Calculated properties

compound & symmetry & case & method & remark & result \\
\hline
zirconium disilicide & Cmcm & migration of the Ar interstitial, Ar on the Si site with that Si atom displaced, slowest direction, along [010] & PBEsol + harmonic transition-state theory on rescaled r2SCAN geometries and vibrations & not checked against measurements; the small cell strains the saddle, raising its energy; one saddle of the network is mostly a move of host atoms, with an assumed prefactor; most of the impurity would be trapped at vacancies, so a measured diffusivity would be lower; reaching this path from the most stable site may cost more & log10 diffusivity (m²/s, T = 100 °C) -57.1; log10 diffusivity (m²/s, T = 400 °C) -34.6; log10 diffusivity (m²/s, T = 800 °C) -24.2; Arrhenius activation energy E_a of diffusion at 400 °C 3.73 eV; log₁₀[D₀/(m² s⁻¹)] at 400 °C -6.6 \\
VN & P-6m2 & F migration by the interstitial mechanism, on the way F takes a site of N and pushes that atom out, in the slowest direction, nearly isotropic & r2SCAN+rVV10 + harmonic transition-state theory on rescaled r2SCAN geometries and vibrations & not checked against measurements; a lower path may have been missed; most of the impurity would be trapped at vacancies, so a measured diffusivity would be lower & log10 diffusivity (m²/s, T = 100 °C) -60.7; log10 diffusivity (m²/s, T = 400 °C) -36.1; log10 diffusivity (m²/s, T = 800 °C) -24.7; Arrhenius activation energy E_a of diffusion at 400 °C 4.09 eV; log₁₀[D₀/(m² s⁻¹)] at 400 °C -5.5 \\
tantalum(III) nitride & P-6m2 & migration of the Br interstitial, Br sitting on an N site, N displaced, slowest direction, in-plane (001) & r2SCAN + harmonic transition-state theory & not checked against measurements; the small cell strains the interstitial, raising its energy; the small cell strains the saddle, raising its energy; a lower path may have been missed; most of the impurity would be trapped at vacancies, so a measured diffusivity would be lower; reaching this path from the most stable site may cost more & log10 diffusivity (m²/s, T = 100 °C) -88.0; log10 diffusivity (m²/s, T = 400 °C) -51.8; log10 diffusivity (m²/s, T = 800 °C) -35.0; Arrhenius activation energy E_a of diffusion at 400 °C 6.02 eV; log₁₀[D₀/(m² s⁻¹)] at 400 °C -6.7 \\
an extra O atom in amorphous Ru46W28N26 & - & mean over cells, no tunneling & RPBE + harmonic transition-state theory on rescaled r2SCAN geometries and vibrations & not checked against measurements; the glass itself settled at a site, which makes this unsure; a most stable site has a host atom moved to another place, and a lower one may have been missed; leaves out a cell with no converged saddle; for H in metallic glasses such barriers are mostly above the measured ones; a learned potential made the glass; may be off by several orders of magnitude & base-10 logarithm of the diffusivity in m²/s at 25 °C -40.5; base-10 logarithm of the diffusivity in m²/s at 100 °C -33.7; base-10 logarithm of the diffusivity in m²/s at 400 °C -21.7 \\
an extra S atom in amorphous TiSi & - & mean over cells, no tunneling & r2SCAN + harmonic transition-state theory & not checked against measurements; a site's energy may be too low, if the glass itself settled; a most stable site has a host atom moved to another place, and a lower one may have been missed; one hop may have a higher saddle; an unconverged hop may be higher; for H in metallic glasses such barriers are mostly above the measured ones; a learned potential made the glass; may be off by several orders of magnitude & base-10 logarithm of the diffusivity in m²/s at 25 °C -55.1; base-10 logarithm of the diffusivity in m²/s at 100 °C -45.4; base-10 logarithm of the diffusivity in m²/s at 400 °C -28.1 \\
vanadium aluminium carbide & P63/mmc & migration of the B interstitial, along the fastest diffusion direction, in the (001) plane & RPBE + harmonic transition-state theory on rescaled r2SCAN geometries and vibrations & not checked against measurements; most of the impurity would be trapped at vacancies, so a measured diffusivity would be lower & log10 diffusivity (m²/s, T = 100 °C) -16.2; log10 diffusivity (m²/s, T = 400 °C) -12.0; log10 diffusivity (m²/s, T = 800 °C) -10.1; Arrhenius activation energy E_a of diffusion at 400 °C 0.70 eV; log₁₀[D₀/(m² s⁻¹)] at 400 °C -6.8 \\
one boron atom introduced into the amorphous WSi2 structure & - & ensemble average over cells, tunneling effects ignored & r2SCAN + harmonic transition-state theory & not checked against measurements; a site's energy may be too low, if the glass itself settled; the glass itself settled at a site, which makes this unsure; a most stable site has a host atom moved to another place, and a lower one may have been missed; for H in metallic glasses such barriers are mostly above the measured ones; a learned potential made the glass; may be off by several orders of magnitude & base-10 logarithm of the diffusivity in m²/s at 25 °C -40.7; base-10 logarithm of the diffusivity in m²/s at 100 °C -33.9; base-10 logarithm of the diffusivity in m²/s at 400 °C -21.8 \\
niobium subnitride & P-31m & migration of the C interstitial, in its stable configuration C displaces N and occupies its site, in the direction of fastest diffusion, which lies in the (001) plane & r2SCAN+rVV10 + harmonic transition-state theory on rescaled r2SCAN geometries and vibrations & not checked against measurements; the lowest interstitial has a host atom off its site, which may take a high barrier to reach; in the undisturbed crystal it would dissolve less, bind to vacancies more strongly and perhaps move faster; reaching this path from the most stable site may cost more & log10 diffusivity (m²/s, T = 100 °C) -48.7; log10 diffusivity (m²/s, T = 400 °C) -30.0; log10 diffusivity (m²/s, T = 800 °C) -21.4; Arrhenius activation energy E_a of diffusion at 400 °C 3.10 eV; log₁₀[D₀/(m² s⁻¹)] at 400 °C -6.8 \\
NbAl3 & I4/mmm & B migration by the interstitial mechanism, in the fastest direction, nearly isotropic & RPBE + harmonic transition-state theory on rescaled r2SCAN geometries and vibrations & not checked against measurements & log10 diffusivity (m²/s, T = 100 °C) -34.8; log10 diffusivity (m²/s, T = 400 °C) -21.7; log10 diffusivity (m²/s, T = 800 °C) -15.5; Arrhenius activation energy E_a of diffusion at 400 °C 2.24 eV; log₁₀[D₀/(m² s⁻¹)] at 400 °C -4.9 \\
pentatitanium trisilicide & P63/mcm & migration of the Cl interstitial, in the direction of most rapid transport, [001] & PBEsol + harmonic transition-state theory on rescaled r2SCAN geometries and vibrations & not checked against measurements; one saddle of the network is mostly a move of host atoms, with an assumed prefactor & log10 diffusivity (m²/s, T = 100 °C) -46.0; log10 diffusivity (m²/s, T = 400 °C) -28.4; log10 diffusivity (m²/s, T = 800 °C) -20.2; Arrhenius activation energy E_a of diffusion at 400 °C 2.93 eV; log₁₀[D₀/(m² s⁻¹)] at 400 °C -6.5 \\
titanium & P63/mmc & migration of the S interstitial, direction of minimum diffusion coefficient: [001] & r2SCAN+rVV10 + harmonic transition-state theory on rescaled r2SCAN geometries and vibrations & not checked against measurements & log10 diffusivity (m²/s, T = 100 °C) -26.5; log10 diffusivity (m²/s, T = 400 °C) -17.2; log10 diffusivity (m²/s, T = 800 °C) -12.9; Arrhenius activation energy E_a of diffusion at 400 °C 1.54 eV; log₁₀[D₀/(m² s⁻¹)] at 400 °C -5.7 \\
VSi2 & P6222 & He migration by the interstitial mechanism, in the fastest direction, along [001] & r2SCAN+rVV10 + harmonic transition-state theory on rescaled r2SCAN geometries and vibrations & not checked against measurements; rough, as the barrier is comparable to kT; most of the impurity would be trapped at vacancies, so a measured diffusivity would be lower; reaching this path from the most stable site may cost more & log10 diffusivity (m²/s, T = 100 °C) -7.9; log10 diffusivity (m²/s, T = 400 °C) -7.3; log10 diffusivity (m²/s, T = 800 °C) -7.1; Arrhenius activation energy E_a of diffusion at 400 °C 0.09 eV; log₁₀[D₀/(m² s⁻¹)] at 400 °C -6.6 \\
Al3 Ru2 & I4/mmm & migration of the P interstitial, along the fastest diffusion direction, in the (001) plane & RPBE + harmonic transition-state theory on rescaled r2SCAN geometries and vibrations & not checked against measurements; most of the impurity would be trapped at vacancies, so a measured diffusivity would be lower & log10 diffusivity (m²/s, T = 100 °C) -23.3; log10 diffusivity (m²/s, T = 400 °C) -15.7; log10 diffusivity (m²/s, T = 800 °C) -12.2; Arrhenius activation energy E_a of diffusion at 400 °C 1.26 eV; log₁₀[D₀/(m² s⁻¹)] at 400 °C -6.3 \\
IrSi & Pnma & F migration by the interstitial mechanism, at rest F takes a site of Si and pushes that atom out, in the fastest direction, along [010] & r2SCAN+rVV10 + harmonic transition-state theory on rescaled r2SCAN geometries and vibrations & not checked against measurements; the barrier along one axis is at rougher settings; one hop wasn't confirmed by a DFT saddle, so a barrier may be higher; most of the impurity would be trapped at vacancies, so a measured diffusivity would be lower & log10 diffusivity (m²/s, T = 100 °C) -13.6; log10 diffusivity (m²/s, T = 400 °C) -10.9; log10 diffusivity (m²/s, T = 800 °C) -9.5; Arrhenius activation energy E_a of diffusion at 400 °C 0.45 eV; log₁₀[D₀/(m² s⁻¹)] at 400 °C -7.5 \\
tantalum heminitride & P-31m & migration of the P interstitial, P on the N site with that N atom displaced, slowest direction, along [001] & r2SCAN+rVV10 + harmonic transition-state theory on rescaled r2SCAN geometries and vibrations & not checked against measurements; the lowest interstitial has a host atom off its site, which may take a high barrier to reach; in the undisturbed crystal it would dissolve less, bind to vacancies more strongly and perhaps move faster; one saddle of the network is mostly a move of host atoms, with an assumed prefactor; reaching this path from the most stable site may cost more & log10 diffusivity (m²/s, T = 100 °C) -51.6; log10 diffusivity (m²/s, T = 400 °C) -31.5; log10 diffusivity (m²/s, T = 800 °C) -22.2; Arrhenius activation energy E_a of diffusion at 400 °C 3.34 eV; log₁₀[D₀/(m² s⁻¹)] at 400 °C -6.5 \\
Ni2Al3 & P-3m1 & S migration by the interstitial mechanism, at rest S takes a site of Ni and pushes that atom out, in the fastest direction, within the (001) plane & PBEsol + harmonic transition-state theory on rescaled r2SCAN geometries and vibrations & not checked against measurements; the lowest interstitial has a host atom off its site, which may take a high barrier to reach; in the undisturbed crystal it would dissolve less, bind to vacancies more strongly and perhaps move faster; one saddle of the network is mostly a move of host atoms, with an assumed prefactor; reaching this path from the most stable site may cost more & log10 diffusivity (m²/s, T = 100 °C) -15.7; log10 diffusivity (m²/s, T = 400 °C) -11.6; log10 diffusivity (m²/s, T = 800 °C) -9.8; Arrhenius activation energy E_a of diffusion at 400 °C 0.67 eV; log₁₀[D₀/(m² s⁻¹)] at 400 °C -6.6 \\